{"formula": "ordered Mg₀.₅Cd₀.₂₅Zn₀.₂₅Te", "sg": "No. 6", "xc": "DFT (PBEsol)", "harmonic mean of the directional hole effective masses [m_0]": 0.240, "polycrystalline shear modulus in the Voigt-Reuss-Hill approximation [GPa]": 14.42, "isotropic Young's modulus in the Voigt–Reuss–Hill (VRH) scheme [GPa]": 38.69}
{"formula": "Sc₃InBN₅", "sg": "No. 160", "xc": "DFT (PBE)", "me* [m_0]": 0.50}